Simulation summary

Zn₂Cu (#129), constrained to the Ag₂Cu lattice by HSE06 hybrid DFT => computed E_g 0.0 eV
ScInN2 (C2/m) by PET-OMat-S (machine-learned potential) => bulk modulus B 177 GPa